Calculated properties

Sc₂CdSe₄ (space group Fd3̄m); r2SCAN+rVV10; formation enthalpy -1.62 eV atom⁻¹
Ga₃In₂NiY₃ (space group P6̄2m); r2SCAN; formation enthalpy -0.60 eV atom⁻¹
PtBaSi₂ (space group R3̄m); r2SCAN; formation enthalpy -0.78 eV atom⁻¹
Mo₂VSi (space group Ama2); r2SCAN; formation enthalpy -0.46 eV atom⁻¹
Rb₃InSi₅O₁₄H₂ (space group Cc); r2SCAN; formation enthalpy -2.56 eV atom⁻¹
C15H14N3O2Pd (space group P-1); r2SCAN+rVV10; formation enthalpy -0.06 eV atom⁻¹
Cr₃Mn₁₃O₃₂ (space group C2/m); r2SCAN+U; formation enthalpy -1.77 eV atom⁻¹
Al₅Y (space group P6₃22); r2SCAN; formation enthalpy -0.27 eV atom⁻¹
Co₇Dy₂B₃ (space group P6/mmm); r2SCAN; formation enthalpy -0.34 eV atom⁻¹
BeNb₂Ge (space group P2₁/m); r2SCAN; formation enthalpy -0.51 eV atom⁻¹
RbCuCrTe2Se (space group P21/m); r2SCAN+rVV10; formation enthalpy -0.64 eV atom⁻¹
Bi₃ScBa₃ (space group Cmce); r2SCAN+rVV10; formation enthalpy -1.10 eV atom⁻¹
NdOs4Sb12 (space group Im-3); r2SCAN; formation enthalpy -0.22 eV atom⁻¹
ordered Sc₂Hf₀.₅Zr₀.₅ (space group C2/c); r2SCAN; formation enthalpy 0.02 eV atom⁻¹
ScMn2Pd9 (space group P4/mmm); r2SCAN; formation enthalpy -0.53 eV atom⁻¹
GdBa₂SbO₆ (space group R3̄); r2SCAN; formation enthalpy -2.90 eV atom⁻¹
HgSrCs₂F₆ (space group Fm3̄m); r2SCAN; formation enthalpy -2.93 eV atom⁻¹
Fe₂P₃O₁₂ (space group R3̄c); r2SCAN+U; formation enthalpy -1.86 eV atom⁻¹
ZrGeTe3Se (space group Cmc21); r2SCAN+rVV10; formation enthalpy -0.70 eV atom⁻¹
Co3Ni2Rh2 (space group C2/m); r2SCAN; formation enthalpy 0.01 eV atom⁻¹
YAsO (space group Imm2); r2SCAN; formation enthalpy -2.55 eV atom⁻¹
Bi₂Cd (space group I4/mmm); r2SCAN+rVV10; formation enthalpy 0.17 eV atom⁻¹
Rh₂MgSi (space group P4/mmm); r2SCAN; formation enthalpy -0.79 eV atom⁻¹
RhRu₅Hf₆ (space group Immm); r2SCAN; formation enthalpy -0.86 eV atom⁻¹